First-principles data

Formula  System  Method  Remark  Isotropic ³⁹K hyperfine coupling a [MHz]  Axial ³⁹K hyperfine coupling b (A∥ = a + 2b) [MHz]
monoclinic Ga2O3  K incorporated on the Ga sublattice, charge -1, spin 1/2, on the Ga site with 6 O at a mean 2.00 Å, about C1 symmetry, nucleus: K with 7 O at 2.29 to 2.99 Å, part of the defect, 2.35 Å from the atom with the most spin  hybrid DFT (HSE06)  this charge is never the stable one; the isotropic part lacks core polarization  8.98  4.86